Ba₃Br₅PSr (space group #44) was studied in HSE06 (remark: doubtful: the cell and its end members may not have kept one structure), where its alloy formation enthalpy from the C2/m parent compounds Sr₄PBr₅ and Ba₄PBr₅ equals -4.721 meV per atom.